First-principles data

- hexagonal La2O3 (P-3m1), Si on La's site next to interstitial O, charge +2, spin 1/2, about Cs symmetry: PBEsol on HSE06 geometries total spin-up minus spin-down population of the La atoms 0.02 electrons, total spin-up minus spin-down population of the O atoms 0.98 electrons, total spin-up minus spin-down population of the Si atoms 0.00 electrons